formula & space group & case & theory & remark & highest zone-center phonon frequency [cm-1] \\
\hline
ordered GeS₀.₅Se₀.₅ & - & 2D form & WC & without LO-TO splitting & 307 \\
AuGaAlSb₃ & #44 & - & SevenNet-0 (machine-learned potential) & without LO-TO splitting & 292 \\
V5SnN6 & C2/m & - & PET-OMat-S (machine-learned potential) & without LO-TO splitting & 622 \\
Sb₂WS₆ & #41 & - & PET-OMAD-S (machine-learned potential) & without LO-TO splitting & 501 \\